## cesium aluminate (CsAlO$_2$) in Cmce
r2SCAN0 results
electronic permittivity: 2.65
lowest optical vibration at Γ: 55 cm⁻¹
highest vibration at Γ, with the longitudinal shift: 968 cm⁻¹

## LiO$_2$Ti in I4$_1$/amd
DFT-r2SCAN results
volume: 9 Å³/atom

## Al$_{10}$C$_{10}$Ca$_4$Mg in C2/m, wavelength: 405, thickness: 400, diameter: 20, bias: 0.8, gap: HSE06, bands: semilocal
HSE06, without spin-orbit coupling results
computed band gap in the photodiode: 1.81 eV

## BeBr$_2$I$_4$K$_2$Sr in Cmc2$_1$, temperature: 300
DFT-r2SCAN results
lattice thermal conductivity along c at 300 K by the Boltzmann equation in r2SCAN: 0.34 W/(m K)

## AsB$_3$CuSr (001) in I4/mmm
DFT-r2SCAN results
surface energy: 1.0 J/m2

## MgSe$_2$ (001) in Pnnm
DFT-r2SCAN results
surface energy: 0.5 J/m2

## GaLa$_2$N$_2$Zn in P4mm
DFT-r2SCAN results
volume: 18 Å³/atom

## N$_2$RbTc in Cmce, spin-orbit: if heavy
r2SCAN with the coupling to phonons results
Sommerfeld coefficient γ in r2SCAN, with any correction for spin-orbit coupling: 1.75 mJ/(mol K²)